alpha-Al2O3 (R-3c), Pt on Al's site, in its lowest form at each charge
functional: HSE06
remark: not checked against measurements
change in defect formation energy at -1.5% volumetric strain under hydrostatic deformation, charge state +1, Fermi level at the VBM: 162 meV
change in defect formation energy at +1.5% volumetric strain under hydrostatic deformation, charge state +1, Fermi level at the VBM: -155 meV
ΔE_form (-2% biaxial strain, (001) plane, q = +1, E_F at VBM): 397 meV
ΔE_form (+2% biaxial strain, (001) plane, q = +1, E_F at VBM): -180 meV
formation energy at -1% strain under [100] uniaxial stress relative to the unstrained crystal, charge state +1, energetically most favourable orientation, Fermi level at the valence band maximum: 71 meV
formation energy at +1% strain under [100] uniaxial stress relative to the unstrained crystal, charge state +1, energetically most favourable orientation, Fermi level at the valence band maximum: -30 meV